MgAs2 (I4122), (110) surface by r²SCAN+rVV10 (remark: may be polar) -> γ_surf 1.06 J/m2
Ga2Se5 (I4/m), (110) surface by r²SCAN+rVV10 (remark: may be polar) -> γ_surf 0.62 J/m2
NaMg₂BiSe(101) slab (P2₁/c) by r²SCAN+rVV10 -> γ_surf 0.45 J/m2
ScHf2Ta3C6 (C2/m), (10-1) surface by DFT-r2SCAN -> γ_surf 1.69 J/m2
PbSe3 (P-421m), (221) surface by r²SCAN+rVV10 (remark: may be polar) -> γ_surf 0.43 J/m2
RbTaN2 (I-42d), (101) surface by DFT-r2SCAN -> γ_surf 1.51 J/m2
Ni₃Si₂(100) slab (Cmcm), NM calculation by DFT-r2SCAN -> γ_surf 1.75 J/m2
Sc₆N₇(011̄4) slab (P3̄m1) by DFT-r2SCAN -> γ_surf 1.21 J/m2
Cu2ZnSiSe2S2 (C2), (100) surface by DFT-r2SCAN (remark: may be polar) -> γ_surf 1.13 J/m2
K₃Ga₃Sn₁₂Ge₈(211) slab (Pm3̄n) by DFT-r2SCAN -> γ_surf 0.67 J/m2
SrPt₂As₂(102) slab (I4/mmm) by DFT-r2SCAN (remark: perhaps lowered by a distortion) -> γ_surf 0.42 J/m2
Ir₂B₃(101̄3) slab (P6₃/mmc) by DFT-r2SCAN -> γ_surf 1.83 J/m2
RuRhIrZnGa2Ge2 (Pnn2), (102) surface by DFT-r2SCAN -> γ_surf 1.69 J/m2
YScTe₂S₂(011) slab (P1) by DFT-r2SCAN -> γ_surf 0.17 J/m2
Ni₈BeGe₃(100) slab (Pm), NM calculation by DFT-r2SCAN -> γ_surf 1.81 J/m2
PbS2 (P-3m1), (0001) surface by r²SCAN+rVV10 -> γ_surf 0.15 J/m2
Ta₆AlSn(210) slab (Pm3̄) by DFT-PBEsol -> γ_surf 2.31 J/m2
MgNi₃O₄(001) slab (I4/mmm) by r²SCAN+U -> γ_surf 1.13 J/m2
chalcopyrite cadmium silicon arsenide(101) slab by DFT-r2SCAN -> γ_surf 0.77 J/m2
Na2TiSe3 (C2/m), (010) surface by r²SCAN+rVV10 -> γ_surf 0.49 J/m2
cubic SrCuO₃(100) slab by DFT-r2SCAN -> γ_surf 0.54 J/m2
Li₃Au₅S₄(101̄1) slab (R3̄m) by DFT-r2SCAN -> γ_surf 0.31 J/m2
Cs4GaAlSb4 (Pnma), (210) surface by DFT-r2SCAN -> γ_surf 0.18 J/m2
NbCuGaAl(101) slab (Pmmm) by DFT-r2SCAN -> γ_surf 2.13 J/m2
Ir₆Zn₂B(331) slab (Fm3̄m) by DFT-r2SCAN -> γ_surf 2.21 J/m2
TiMoSb₃(102) slab (P4̄c2) by DFT-r2SCAN -> γ_surf 0.92 J/m2
BaPtSe₃(101̄0) slab (P6₃/mmc) by r²SCAN+rVV10 -> γ_surf 0.39 J/m2
Mg₃TeSe₂(010) slab (Cc) by r²SCAN+rVV10 -> γ_surf 0.54 J/m2
Sc₃TaS₇(011̄2) slab (R3̄) by DFT-r2SCAN -> γ_surf 0.49 J/m2
Na3Li3Lu4O9 (R3m), (0001) surface by DFT-r2SCAN -> γ_surf 0.31 J/m2
BeIn2SnAs2P2 (Fmm2), (100) surface by DFT-r2SCAN -> γ_surf 0.77 J/m2
Tl₃In₃Se₂S₄(101̄) slab (C2/m) by DFT-r2SCAN -> γ_surf 0.25 J/m2